First-principles data

| Formula | Symmetry | Case | Functional | Remark | Result |
|---|---|---|---|---|---|
| titanium diboride | P6/mmm, hexagonal | solute W atoms, chemical potentials bounded by the elemental phases or spontaneous vacancy formation, competing compounds not considered | r2SCAN meta-GGA | not checked against measurements; may not be converged with the cell's size; this route is in doubt | equilibrium activation energy of diffusion as an interstitial, from its most stable site (Ti-rich) 12.67 eV; equilibrium activation energy of diffusion as an interstitial, from its most stable site (B-rich) 16.03 eV |
| the aqueous cleavage of the Ge-H bond of GeH(GeH3)2-H (a cluster model of germanium) by water (helped by ethylenediamine) | - | 3 further explicit waters, etchant at 1 mol/L, associative path | ωB97M-V/SMD//B3LYP-D4 | this method missed its lab check; no saddle was found, so a constrained structure stands in for it | Gibbs energy of the second transition state relative to the separated reactants (Ge-H breaks, 25 °C) 148.6 kJ/mol |